Computed values

compound & space group & system & functional & remark & result \\
\hline
AgAlSiTe4 & No. 82 & neutral aluminum vacancy, pure-element reservoirs, 35-atom supercell & r²SCAN & - & defect formation energy 2.97 eV \\
δ-Bi2Pt & - & - & r²SCAN & doubtful & density of states N(E) averaged over approximately EF ± 0.2 eV 0.357 states/eV per atom \\